First-principles data

Si:In (Fd-3m, [In] = 3.9×10²⁰ cm⁻³, 0.781% of Si sites), periodic charge-neutral doping, pristine r2SCAN lattice constants, SOC not included by LAK on r2SCAN geometries (remark: not checked against measurements) => number of valence-band holes per acceptor 1